{"compound": "YAg5", "space_group": "F-43m", "method": "BLYP", "bulk elastic modulus [GPa]": 74}
{"compound": "BeS", "space_group": "F-43m", "system": "on the lattice of BeSe", "method": "HSE06 hybrid DFT", "calculated band gap [eV]": 4.41, "experimental value": "unstrained BeS (F-43m): band gap = 5.5 eV"}